Simulation summary

InGaZnO4 in the amorphous phase, Ga atom (bonded to 4 O at 1.79 to 1.94 Å), quenched structure 5, no defects; r²SCAN (remark: such values missed their lab check; a learned potential made the glass); NQCC C_Q for Ga-71 24.9 MHz; η (EFG) 0.84
In-Ga-O in the amorphous phase (In:Ga at. ratio 1:2), Ga atom (bonded to 5 O; 3.89 Å from the defect) at interstitial H (charge -1; as H on metal; nearest metals Ga at 1.5 Å, Ga at 2.2 Å, Ga at 2.8 Å, Ga at 3.1 Å and Ga at 3.7 Å); r²SCAN (remark: such values missed their lab check; a learned potential made the glass; usually not the lowest form at this charge; includes a lasting rearrangement of the glass; the sign means little, as η is near 1); NQCC C_Q for Ga-71 -15.3 MHz; η (EFG) 0.96
Ga2O3 in the amorphous phase, Ga atom (bonded to 4 O; 3.73 Å from the defect) at an O vacancy holding two H (charge 0; as two H on metals; the missing O was bonded to 3 Ga; nearest metals Ga at 1.8 Å, Ga at 1.8 Å, Ga at 2.5 Å, Ga at 3.1 Å and Ga at 3.5 Å); r²SCAN (remark: such values missed their lab check; a learned potential made the glass); NQCC C_Q for Ga-71 31.7 MHz; η (EFG) 0.85
In-Ga-O in the amorphous phase (In:Ga at. ratio 1:5), Ga atom (bonded to 5 O; 3.23 Å from the defect) at interstitial H (charge -1; as H on metal; nearest metals Ga at 1.7 Å, In at 2.0 Å, Ga at 3.1 Å, Ga at 3.2 Å and Ga at 3.2 Å); LAK on r2SCAN geometries (remark: such values missed their lab check; a learned potential made the glass; usually not the lowest form at this charge; includes a lasting rearrangement of the glass); NQCC C_Q for Ga-71 -19.7 MHz
amorphous InGaZnO_x (In/Ga/Zn molar ratio 1/4/1), Ga atom (bonded to 5 O; to 4 O without the defect; 2.88 Å from the defect) at interstitial H (charge -1; as H on metal; nearest metals Ga at 1.6 Å, Ga at 2.9 Å, Ga at 3.1 Å, In at 3.2 Å and In at 3.2 Å); r²SCAN (remark: such values missed their lab check; a learned potential made the glass; usually not the lowest form at this charge; includes a lasting rearrangement of the glass); NQCC C_Q for Ga-71 -20.4 MHz; η (EFG) 0.88
amorphous InGaZnO_x (In/Ga/Zn molar ratio 1/2/1), Ga atom (bonded to 4 O; 3.72 Å from the defect) (the lower in coupling of 2 such) at an O vacancy (charge 0; the missing O was bonded to 3 In and 1 Ga; nearest metals In at 1.3 Å, Ga at 2.0 Å, In at 2.4 Å, In at 2.5 Å and Zn at 3.1 Å); HSE06 on r2SCAN geometries (remark: such values missed their lab check; a learned potential made the glass; the sign means little, as η is near 1); NQCC C_Q for Ga-71 19.0 MHz